First-principles data

PBE0 predicts that a defect pair of a Ti dopant on a Hf site and a Sc dopant on a Hf site (Ti(Hf)–Sc(Hf)) in ferroelectric orthorhombic HfO2 (remark: the host may rearrange around Sc_Hf–Ti_Hf(+2); the host may rearrange around Sc_Hf(+1)) has a binding energy (positive if they attract) (Sc_Hf(+1) + Ti_Hf(+1) → Sc_Hf–Ti_Hf(+2)) of 0.08 eV.